DFT results

## Ru substituting for Mo at the (211) twin boundary in C11b MoSi2, one impurity atom per 0.85 nm²
RPBE results
remark: not checked against measurements
minimum segregation energy over all sites, relative to a substitutional site in bulk MoSi2 (negative if bound): -0.53 eV

## H-terminated Si(110) (one H per top-layer Si atom), C atom (in C5H3F6O2; bonded to 3 F and C; one of 2 alike) of reacted hexafluoroacetylacetone (enol) (turned into C5H3F6O2 (with H from the slab, on Si)), adsorbate coverage of 0.80 per nm²
HSE06 ΔSCF on r²SCAN+rVV10 geometries results
remark: not checked against measurements; other products may be lower
C 1s chemical shift relative to C bonded to 3 F and C in gas-phase Hhfac, mean of 2 such atoms: -2.00 eV